Calculated properties

We ran HSE06 on the BaCoF6(11-20) surface (space group R-3m, #166) (3.6 Å thick) and found that its net moment is 0.6 μB/atom.
When a (0001)-oriented film of Ti4In3 (t_film ≈ 12 Å, surface ∥ parent {0001}_hex, Mg replacing the outermost In) is calculated with r²SCAN (remark: doubtful), the net moment is 0.6 μB/atom.
We ran vdW-DF-C09 on the (010) surface of Fe2HfSi2 (space group Pbcm) (13.9 Å film) and found that its net moment is 0.2 μB/atom.
We ran HSE03 on YMo2W2Cu3O12 (space group C2/m, #12) and found that its net moment is 0.2 μB/atom.
When a (100)-oriented film of FePt2Ni (≈9 Å thick, Fe → Ru substitution at the outermost Fe sites) is calculated with HSE06, the net moment is 1.2 μB/atom.
We ran HSE06 on the Fe3Ni2(100) surface (space group Pmna, #53) (8.0 Å thick) (remark: doubtful: the cells may be in different spin or electronic states, so their differences needn't come from the stated change) and found that its net moment is 2.1 μB/atom.
When Fe5Zn (space group Cmmm) is calculated with MS-PBEl, the net moment is 2.0 μB/atom.
We ran r2SCAN+D3(BJ) on the (100) surface of Cu2Ge3O8 (space group C2/m) (9.6 Å film) (remark: not the ground state) and found that its net moment is 0.2 μB/atom.